Computed values

MoGaO3 (C2/c) by DFT-PBEsol (remark: not the ground state) → volume 12.8 Å³/atom
YPd2Zn4 (P42/mnm), (100) surface, 3.7 Å film by r2SCAN+D3(BJ)-ATM → work function 3.85 eV
Sn3GeS3Se5 (P3m1), neutral selenium vacancy (site 3 of 5), 48-site supercell by DFT (LDA) (remark: doubtful) → net spin moment of the cell 0.195 μB, largest spin moment on one atom 0.048 μB
VSb3Se8 (R-3m), 2D slab, 1-layer slab by PBEsol+DMFT → largest lasting moment of a d shell in the paramagnet 1.666 μB, largest instantaneous moment of a d shell 2.322 μB
Ba2ThAg2Se5 (C2/m), (100) facet, film 6.3 angstroms in thickness by HSE03 → computed smallest direct gap 1.082 eV
Ga5AlN3As3 (P3m1), substitutional silicon impurity at the gallium site (site 5 of 5), 1-in-15 replacement by MACE-MPA-0 (machine-learned potential) → substitution energy -0.48 eV
Pd2BiTe3 (P-3m1), substitutional arsenic impurity at the bismuth site, 1-in-6 replacement by PET-OMAD-S (machine-learned potential) → substitution energy 0.43 eV
Sc2Ta3C4 (C2/m), neutral scandium vacancy, 27-site supercell by DFT (r2SCAN) → density of states within about 0.4 eV of the Fermi level 0.291 states/eV per atom